spinel cadmium chromium selenide (space group Fd-3m, #227), neutral cadmium-on-chromium antisite, supercell size: 28 atoms, reference: pure elements by DFT (PBEsol) => energy of formation 0.98 eV
BaFe2S4 (space group I4/m), (100) surface, 10.9 Å film by DFT (PBE) (remark: doubtful: it includes the strain energy of another functional's geometry) => surface energy γ 0.16 J m-2
ordered Zr0.5Ti0.5N(1 1 0) slab (space group P4/mmm, #123), 4.4-Å-thick slab by DFT-LDA => DOS within ~0.2 eV of EF 0.518 states/eV per atom
TaNb5Sb6 (space group Cm) by r2SCAN meta-GGA => a-axis length 12.81 Å, lattice parameter b 3.718 Å, lattice parameter c 11.19 Å, angle between the a and c axes of the conventional cell 107.0 °
yttrium nickel borocarbide (YNi2B2C) (space group I4/mmm, #139), (1 0 0) facet, 3.5-Å-thick slab by DFT (PBEsol) => surface energy γ 2.38 J m-2
CoNiGeSi(0 0 1) slab (space group P21/m, #11), 11.7-Å-thick slab by DFT (PBE) (remark: doubtful: it includes the strain energy of another functional's geometry) => surface energy γ 1.66 J m-2
TlAg (space group Pm-3m) by DFT (PBE) => bulk modulus 41 GPa
ordered W0.5Mo0.5Se2 (space group Pmma, #51), two-dimensional (2D) nanosheet, thickness of 2 layers by optB86b-vdW => valence band maximum below the vacuum level 5.18 eV
ordered TiSi0.5Ge0.5 (space group P2/m, #10), neutral titanium vacancy, supercell size: 24 atoms, reference: pure elements by r2SCAN meta-GGA (remark: doubtful: it includes the strain energy of another functional's geometry) => energy of formation 2.01 eV
Ti2N2O(0 1 0) slab (space group Cc, #9), 5.1-Å-thick slab by DFT (PBEsol) => surface energy γ 1.41 J m-2
Co4Sb3AsS4 (space group R3, #146) by PET-OMat-S+D3(BJ) (machine-learned potential) => polycrystalline shear modulus in the Voigt-Reuss-Hill approximation 86.94 GPa, E_VRH 215.1 GPa, highest Γ-point phonon frequency of the simulation cell 371.9 cm⁻¹, E_mix (ref. CoSbS and CoAsS, both P213) 17.90 meV/atom, Poisson's ratio (Hill) 0.237, longitudinal sound speed in the polycrystalline material 5.929 km s⁻¹
ordered In0.5Ga0.5Sb (space group Cm, #8) by DFT (PBEsol) (remark: without LO-TO splitting) => highest optical phonon frequency at Γ 146 cm⁻¹
rhombohedral antimony(0001) slab (space group R-3m, #166), 14.7-Å-thick slab by DFT (PBE) (remark: doubtful: the k-mesh, or the interpolation on it, may be too coarse) => DOS within ~0.2 eV of EF 0.109 states/eV per atom
HfZr2N3(1 1 0) slab (space group I4/mmm, #139), 9.1-Å-thick slab by PET-MAD-S 1.6 (machine-learned potential) => surface energy γ 1.40 J m-2
SiGe2N4(0 1 0) slab (space group P21/m, #11), 6.0-Å-thick slab by DFT (PBEsol) => electron affinity 4.79 eV
MgZnTe2 (space group P3m1), (11-20) surface, 6.7 Å film by DFT (PBE) => surface energy γ 0.25 J m-2